First-principles data

Compound; Case; Method; Remark; Smallest-magnitude principal value of the ⁷³Ge hyperfine tensor [MHz]; Principal HFCC A(⁷³Ge), intermediate in magnitude [MHz]; ⁷³Ge principal hyperfine coupling constant (largest in magnitude) [MHz]
wurtzite GaN; germanium-lithium pair (GeGa–LiGa), charge +1, spin 1, about C1 symmetry, nucleus: Ge with 4 N at 1.83 to 1.90 Å, part of the defect, 3.87 Å from the atom with the most spin; hybrid DFT (HSE06); the isotropic part lacks core polarization; 0.29; 0.39; 0.43